First-principles data

compound; symmetry; system; method; remark; result
Ag3Sr5; Fmmm; neutral Sr interstitial (Sr_i), 32-atom cell, Sr-rich growth conditions; AM05; doubtful: it includes the strain energy of another functional's geometry; formation enthalpy 1.34 eV
La4Pd2Sn5; C2/m; (110) facet, 12.9 Å thick film; r2SCAN; -; E_surf 1.10 J/m2
I3NbSe; C2/c; substitutional P on the Se site (PSe), 1-in-8 replacement; HSE06+D3; -; "calculated maximum gap around the Fermi energy 1.060 eV; calculated electronic gap between occupied and empty levels 1.060 eV; total spin magnetic moment of the cell 1 Bohr magnetons; largest local spin magnetic moment μ_spin 0.372 Bohr magnetons"
AsScSe; Pnma; (001) facet, 4.5 Å thick film; LDA; -; electron affinity χ 5.40 eV
Na2FeSe2; Ibam; -; r2SCAN; not the ground state; largest local spin magnetic moment μ_spin 3.398 Bohr magnetons
CuSn3Sr3; P-1; neutral Sn vacancy (VSn) (next to 3 Cu), 28-atom cell, chemical potentials of the pure elements; optB88-vdW; doubtful: it includes the strain energy of another functional's geometry; formation enthalpy 1.52 eV
CHf2Sb; R-3m; (11-20) facet, 5.1 Å thick film; r2SCAN; -; E_surf 1.86 J/m2
Ag5Sc4Zr; P4/mmm; (110) facet, 4.7 Å thick film; r2SCAN+D3(BJ)-ATM; -; workfunction 3.64 eV
GaHPRb; P3m1; neutral H vacancy (VH), 36-atom cell, chemical potentials of the pure elements; r2SCAN+D3(BJ)-ATM; -; formation enthalpy 0.93 eV
Cd2Na2PSb; Cm; -; PBEsol; -; volume per atom 24.2 Å3/atom
Nb2RhV; P4_2/mmc; substitutional W on the vanadium site (W_V), 1-in-8 replacement; r2SCAN+SOC; -; average DOS within approximately ±0.4 eV of the Fermi level 0.950 states/eV per atom
Y3PdCu2; P4/mmm; neutral Y vacancy (next to 4 Cu and 4 Pd), 24-atom cell, from the pure elements; optB88-vdW; doubtful: it includes the strain energy of another functional's geometry; formation enthalpy 2.29 eV
La2AlGa; Cmcm; -; vdW-DF3-opt1; -; average DOS within approximately ±0.4 eV of the Fermi level 0.681 states/eV per atom
NbPd2Si2Ti; Pmn2_1; substitutional As on the Si site (AsSi) (next to 2 Nb, 4 Pd and 3 Ti), doped with 25% arsenic; SCAN; doubtful: the average over energy may be far from the value at the Fermi level itself, and can even change the other way; average DOS within approximately ±0.4 eV of the Fermi level 0.566 states/eV per atom
BrI4Na5; I4/mmm; substitutional S on the I site (SI) (site 2 of 2), 1-in-12 replacement; GAM; doubtful: it includes the strain energy of another functional's geometry; substitution energy E_sub 2.41 eV
Ge2LaRu2; I4/mmm; (100) facet, 6.4 Å thick film; WC; -; calculated band gap 0.00 eV
La5FeAg2; -; (010) film, about 12 Å thick (on the ordered crystal's own axes), with Ce for the outermost La; HSE12s; -; workfunction 3.14 eV
GaO4Ta; C2/m; (100) facet, 12.0 Å thick film; MACE-MPA-0 (machine-learned potential); -; E_surf 1.52 J/m2
CaSiZn; P6_3/mmc; (11-20) facet, 4.2 Å thick film; r2SCAN; -; electron affinity χ 3.06 eV
VMn2Al5; I4/mmm; -; r2SCAN; doubtful; "lattice parameter along the a axis 3.847 Å; unit cell dimension c 15.17 Å"
HfNbO8Ti2; Cmmm; -; AM05; -; "average DOS within approximately ±0.4 eV of the Fermi level 0.520 states/eV per atom; largest local spin magnetic moment μ_spin 0.015 Bohr magnetons"
Al3Ga5N7P; P3m1; substitutional Fe on the Ga site (FeGa) (site 2 of 5), doped with 6.67% iron; r2SCAN; -; "lattice parameter along the a axis 3.225 Å; unit cell dimension c 21.31 Å; average nearest-neighbor distance at the 4-coordinate dopant site 2.025 Å; relative change in volume per atom -0.285 %"
AgAu; Pmma; (110) facet, 12.2 Å thick film; AM05; -; E_surf 1.31 J/m2
CoCu4Ni; P3m1; (11-20) facet, 7.5 Å thick film; PET-OMat-S (machine-learned potential); -; E_surf 1.93 J/m2